a-InGaZnO₄ model prepared by cooling at 270 K/ps, O atom (bonded to 3 In and 1 Zn; 2.63 Å from the defect) at interstitial H (charge -1; as H on metal; nearest metals In at 1.9 Å, In at 1.9 Å, Zn at 2.9 Å, Ga at 3.1 Å and Zn at 3.7 Å) by r²SCAN (remark: such values missed their lab check; a learned potential made the glass; usually not the lowest form at this charge) → ¹⁷O C_Q -1.88 MHz, electric field gradient asymmetry parameter 0.48